{"formula": "GaNaSi", "sg": "P6₃/mmc, No. 194", "xc": "DFT-PBEsol", "wavenumber of the lowest-lying optical phonon at the Brillouin zone centre (negative if imaginary) [cm⁻¹]": 47.50, "average lattice thermal conductivity at 300 K [W m-1 K-1]": 4.442, "basal-plane (⊥ c) lattice thermal conductivity at T = 300 K [W m-1 K-1]": 6.127, "lattice thermal conductivity κL along c at 300 K [W m-1 K-1]": 1.072, "isotopically pure lattice thermal conductivity κ_pure at 300 K, averaged over x, y and z [W m-1 K-1]": 4.523}
{"formula": "ZnRuAs", "sg": "P4/nmm", "xc": "r2SCAN+SOC", "volume per atom [Å3/atom]": 15.8}
{"formula": "PbCdSSe", "sg": "P6̄m2, No. 187", "case": "with the lattice vectors of MgPbSSe", "xc": "DFT-HSE06", "theoretical VBM–CBM gap [eV]": 0.95}
{"formula": "Cd2Sn2As2BiSb", "sg": "C2", "xc": "HISS", "volume per atom [Å3/atom]": 31.5}
{"formula": "Zn₂Ru", "sg": "P4/mmm, No. 123", "xc": "DFT-HSE06", "remark": "doubtful", "DOS near EF (about ±0.2 eV) [states/eV per atom]": 0.306, "mean carrier speed at the Fermi energy [10⁵ m/s]": 5.493}
{"formula": "alpha-GeTe", "sg": "R3m", "xc": "DFT-PBEsol", "remark": "without LO-TO splitting", "maximum zone-center phonon frequency (no LO-TO splitting) [cm⁻¹]": 119, "experiment": "highest zone-centre phonon = 123 cm⁻¹ (rhombohedral, A1 mode, Raman)"}
{"formula": "GaZnTiZr", "sg": "I4̄m2, No. 119", "xc": "DFT (LDA)", "formation energy per atom [eV atom⁻¹]": -0.42}
{"formula": "CoYH₆", "sg": "R3̄m, No. 166", "xc": "TPSS", "hole effective mass mh* harmonically averaged over directions [m0]": 0.385}
{"formula": "Nb3Rh", "sg": "Pm-3n", "xc": "AM05", "DOS near EF (about ±0.2 eV) [states/eV per atom]": 0.768}
{"formula": "calcium tungsten oxide", "sg": "I4₁/a, No. 88", "case": "+2.25% shear deformation between [001] and [110]", "xc": "PET-MAD-S 1.6 (machine-learned potential)", "elastic strain energy [meV/atom]": 0.720, "τ_shear [GPa]": 0.774}
{"formula": "H", "sg": "Pa-3", "case": "at 2 GPa", "xc": "HSE06+D3", "remark": "doubtful: two programs disagree under rVV10", "length of lattice vector a [Å]": 3.903, "volume strain εV [%]": -29.96}
{"formula": "TaLaBa₂O₆", "sg": "C2/m, No. 12", "xc": "DFT-PBEsol", "wavenumber of the lowest-lying optical phonon at the Brillouin zone centre (negative if imaginary) [cm⁻¹]": 65.47}
{"formula": "ZrAgInAl", "sg": "Pmmm", "case": "on the lattice of ZrZnInAl", "xc": "DFT-r2SCAN", "electron-phonon coupling strength λ": 0.218, "electronic mean free path ℓ at 300 K [nm]": 14.62}
{"formula": "ruthenium diboride", "sg": "Pmmn, No. 59", "case": "biaxial ε∥ = +1%, (010) plane", "xc": "DFT-PBEsol", "remark": "doubtful: the differences between the cells may be largely numerical noise or rounding", "orientationally averaged unscreened plasma frequency [eV]": 3.588, "product of resistivity and electron mean free path, averaged over directions [10⁻¹⁶ Ω m²]": 18.36}
{"formula": "In₂AlCo₄Ge", "sg": "Pmmm, No. 47", "xc": "DFT-r2SCAN", "longest Co–neighbour distance in the first coordination sphere [Å]": 3.091}
{"formula": "KAsF₄", "sg": "C2, No. 5", "case": "+1.5% (001) biaxial strain, out-of-plane dimension fixed", "xc": "DFT-PBEsol", "total (electronic + ionic) dielectric constant": 7.5}